According to GGA-PBEsol, ZnAl2SnO6 in R3 has a CBM effective mass of 0.32 m_0.